Computed values

Compound, Symmetry, Method, Remark, Result
"hexagonal NiSb(0001)/cubic ZnS(111)B interface, fit 4", -, r²SCAN+rVV10, -, minimum atom–atom distance between film and substrate 2.17 Å; interfacial dipole shift 0.651 eV
cubic TaC(100)/cubic NaBr(100) interface, -, r²SCAN+rVV10, this method failed a lab check: work of separation, W_sep 0.378 J/m²
interface between Ta2Si and Si(111), -, r²SCAN with HSE06 band edges, -, electron injection barrier 0.521 eV; hole injection barrier 0.598 eV
CsCl-type HoRh(110) deposited on trirutile-type MgTa2O6(101), -, r²SCAN+rVV10 with HSE06 band edges, this method failed a lab check: a barrier's change between two metals on one substrate; 4f levels left out, electron injection barrier 0.327 eV; hole injection barrier 4.12 eV
cubic BeS(110) with a cubic GaP(110) overlayer, -, r²SCAN+rVV10 with HSE06 band edges, -, VBM of GaP relative to BeS 1.52 eV; CBM of GaP relative to BeS -0.350 eV
orthorhombic PdSi(111) deposited on cubic perovskite KTaO3(110), -, r²SCAN+rVV10 with HSE06 band edges, this method failed a lab check: a barrier's change between two metals on one substrate, electron injection barrier -0.252 eV; hole injection barrier 3.68 eV
interface between AuGa2 and BeTe(001), -, r²SCAN with HSE06 band edges, this method failed a lab check: a barrier's change between two contacts on one III–V crystal; this method failed a lab check: a barrier's change between two nitrides or other such compounds on Si or Ge, electron injection barrier 1.52 eV; hole injection barrier 0.889 eV
tetragonal HfSiS(001)/cubic BaO(100) interface, -, r²SCAN+rVV10, this method failed a lab check: work of separation, W_sep 0.423 J/m²
rhombohedral YOF(0001)/monoclinic Nb2O5(001) interface, -, r²SCAN+rVV10, -, W_sep 0.711 J/m²; minimum atom–atom distance between film and substrate 2.07 Å; interfacial dipole shift -1.11 eV
tetragonal CuGaS2(101) with an orthorhombic BaBr2(001) overlayer, -, r²SCAN+rVV10 with HSE06 band edges, -, VBM of BaBr2 relative to CuGaS2 -1.60 eV; CBM of BaBr2 relative to CuGaS2 1.41 eV
Hf18Mo8B3, C2/m, r²SCAN, -, computed electronic band gap 0.00 eV
P63/mmc Mg(0001) on P6/mmm SrAg5(0001), -, r²SCAN+rVV10, -, W_sep 1.75 J/m²; minimum atom–atom distance between film and substrate 2.65 Å; work function of Mg minus that of SrAg5 -0.313 eV